Calculations on orthorhombic HgZnS2 in Pmn21 with LDA (remark: doubtful) yield a mh* (harmonic average over directions) of 0.186 m0.
With WC, we obtain for trigonal CsKRb2Te2 in P-3m1 a mh* (harmonic average over directions) of 0.482 m0.
With r2SCAN+D3(BJ), we obtain for monoclinic RhAlBr6 in C2 (remark: doubtful) a mh* (harmonic average over directions) of 2.162 m0.
With sX-LDA, we obtain for Sr2ZnSeO6 in Fm-3m a mh* (harmonic average over directions) of 1.122 m0.
Calculations on rhombohedral C5P4 in R3c with r2SCAN yield a mh* (harmonic average over directions) of 1.366 m0.
Calculations on LuTaN2O in Pmc21 with PBEsol yield a mh* (harmonic average over directions) of 0.635 m0, a shear modulus (VRH average) of 94.58 GPa, an isotropic Young's modulus in the Voigt–Reuss–Hill (VRH) scheme of 239.7 GPa, a Poisson's ratio (Hill) of 0.267 and an isotropic aggregate VP of 5.235 km/s.
Calculations on tetragonal Ag2AlBSe4 in I-4 with mTASK yield a mh* (harmonic average over directions) of 0.838 m0.
With PBEsol, we obtain for Sr3Sc4O9 in R-3 a mh* (harmonic average over directions) of 1.137 m0, a shear modulus (VRH average) of 66.37 GPa, an isotropic Young's modulus in the Voigt–Reuss–Hill (VRH) scheme of 171.5 GPa, a C11 of 243.4 GPa and a C12 of 101.5 GPa.
Calculations on CaInSiH in P3m1 with r2SCAN yield a mh* (harmonic average over directions) of 0.534 m0.
With r2SCAN+D3(BJ), we obtain for rhombohedral Ge3SeS5 in R3 a mh* (harmonic average over directions) of 0.483 m0.
Calculations on orthorhombic Cs2SeS2 in Cmc21 with r2SCAN yield a mh* (harmonic average over directions) of 3.227 m0.
Calculations on tetragonal CsHgF in P4/nmm with PBEsol+D3 (remark: doubtful: the gap is so narrow that the bands may be inverted) yield a mh* (harmonic average over directions) of 1.099 m0.
Calculations on tetragonal LiLa2CuO2Se2 in P-4m2 with PBEsol+D3(BJ) yield a mh* (harmonic average over directions) of 0.582 m0, a shear modulus (VRH average) of 51.51 GPa, an isotropic Young's modulus in the Voigt–Reuss–Hill (VRH) scheme of 129.0 GPa, a C11 of 178.8 GPa and a C12 of 51.96 GPa.
With PBEsol, we obtain for TeSe3O8 in C2 (remark: doubtful) a mh* (harmonic average over directions) of 2.591 m0.
With PBEsol, we obtain for tetragonal KAlF2Cl2 in P4/mmm a mh* (harmonic average over directions) of 1.401 m0, a shear modulus (VRH average) of 34.74 GPa, an isotropic Young's modulus in the Voigt–Reuss–Hill (VRH) scheme of 86.35 GPa, a C11 of 139.0 GPa and a C12 of 19.49 GPa.
Calculations on monoclinic KRb3AuICl2 in Pm with SOGGA (remark: doubtful) yield a mh* (harmonic average over directions) of 2.232 m0.
Calculations on BaSrSe2O8 in R-3 with r2SCAN yield a mh* (harmonic average over directions) of 2.824 m0.
Calculations on trigonal BaNiZnCl6 in P312 with TASK (remark: doubtful) yield a mh* (harmonic average over directions) of 7.424 m0.
With TASK, we obtain for monoclinic Zn2As3Br in C2/c a mh* (harmonic average over directions) of 0.622 m0.
With r2SCAN+D3(BJ), we obtain for orthorhombic MgCd4TeS4 in Imm2 a mh* (harmonic average over directions) of 0.468 m0.
In experiments on Al0.5Ga0.5Sb (alloy, F-43m), the Knoop hardness is 335 kgf/mm² (polycrystal). With PBEsol, we obtain for orthorhombic GaAlSb2 in Pmn21 a mh* (harmonic average over directions) of 0.120 m0, a shear modulus (VRH average) of 29.69 GPa, an isotropic Young's modulus in the Voigt–Reuss–Hill (VRH) scheme of 75.01 GPa, a Poisson's ratio (Hill) of 0.263 and a Vickers hardness HV from an empirical formula of 4.483 GPa.
With optPBE-vdW, we obtain for tetragonal Sr4PBiO in I4mm (remark: doubtful) a mh* (harmonic average over directions) of 0.309 m0.
With TASK, we obtain for rhombohedral ScIn3Te6 in R3 a mh* (harmonic average over directions) of 0.577 m0.
Calculations on monoclinic BeZnTe2 in Cm with r2SCAN yield a mh* (harmonic average over directions) of 0.296 m0.